Simulation summary

| crystal | system | method | remark | core-level Co 2p3/2 binding-energy shift (relative to the substrate's own line) [eV] |
|---|---|---|---|---|
| pristine CoSi₂(111) terminated by a complete Si–Co–Si triple layer | surface Co atom (bonded to 7 Si, and to B of the adsorbate; 0.4 Å below the adsorbate-free surface's top heavy atom) beside reacted BF3 (split into BF2 (on Co) and F (on Si)), coverage 0.91 × 10¹⁴ cm⁻² | RPBE ΔSCF on r²SCAN+rVV10 geometries | its lab check passed, but had no case like this; other products may be lower | 0.03 |
| pristine Co(0001) | surface Co atom (bonded to 9 Co, and to As of the adsorbate; level with the adsorbate-free surface's top heavy atom; one of 2 alike) beside reacted AsH3 (split into As (on Co) and 3 × H (on Co)), coverage 1.19 × 10¹⁴ cm⁻² | RPBE ΔSCF on r²SCAN+rVV10 geometries | its lab check passed, but had no case like this; other products may be lower; about the mean of a spin-split line | -0.07 |